Computed values

Within r2SCAN+rVV10, the band of the O-H stretch of weakly hydrogen-bonded OH bonded to Si (2 modes per cell) at the reacting site after the step O-H* + SiPh(OMe)3 → O-SiPh(OMe)2* + MeOH on α-cristobalite SiO2(101) with 4.9 single silanols per nm² (1.6 nm² cell) (remark: such values missed their lab check in r2SCAN+rVV10; the product may have lower forms) is found to have a harmonic wavenumber of the band's lowest mode of 3731 cm-1 and a harmonic wavenumber of the band's highest mode of 3743 cm-1.
The band of the antisymmetric C-H stretch of CH3 bonded to N (the higher in wavenumber of 2 such; 2 modes per cell) at the reacting site after the step O-H* + SiMe2(NMe2)2 → O-SiMe2(NMe2)* + HNMe2 on hydroxylated m-HfO$_2$($\bar{1}$11) surface (OH coverage: 2.3 nm⁻² terminal, 2.3 nm⁻² bridging) (1.3 nm² per periodic cell) was studied in r2SCAN+rVV10 (remark: such values missed their lab check in r2SCAN+rVV10; the product may have lower forms), where its harmonic wavenumber of the band's lowest mode equals 3127 cm-1 and its harmonic wavenumber of the band's highest mode equals 3135 cm-1.
Within r2SCAN+rVV10, the band of the rock of CH3 bonded to Si (the highest in wavenumber of 3 such; 3 modes per cell) at the reacting site after the step SiMe3(NMe2) → SiMe3* + NMe2* on unpassivated Si(100) reconstructed into asymmetric dimers with p(2×2) periodicity (1.2 nm² per periodic cell) (remark: the product may have lower forms) is found to have a harmonic wavenumber of the band's lowest mode of 841 cm-1 and a harmonic wavenumber of the band's highest mode of 859 cm-1.
Within r2SCAN+rVV10, the band of the antisymmetric deformation of CH3 bonded to N (mixed with the umbrella of CH3 bonded to N; 8 modes per cell) at the reacting site after the step N-H* + SiMe2(NMe2)2 → N-SiMe(NMe2)2* + CH4 on β-Si$_3$N$_4$(0001) covered with NH$_2$ (6.0 nm⁻²) and NH (6.0 nm⁻²) (1.5 nm² per periodic cell) (remark: such values missed their lab check in r2SCAN+rVV10; the product may have lower forms) is found to have a harmonic wavenumber of the band's lowest mode of 1455 cm-1, a harmonic wavenumber of the band's highest mode of 1513 cm-1, a harmonic wavenumber (as seen by a field normal to the surface) of 1502 cm-1 and a harmonic wavenumber (as seen by a field parallel to the surface) of 1483 cm-1.